crystal, space group, functional, result
Fe1 S4 Zn3, P-4m2, r²SCAN, magnetic moment 0.00 μB per atom
Br1 Co2 Y2, P63/mmc, r²SCAN, mass density 5.67 g/cm³; signed distance to the hull of all other phases (positive above) -1 meV atom⁻¹; cohesive energy Ec 4.52 eV atom⁻¹; Fermi-level density of states 0.46 per eV per atom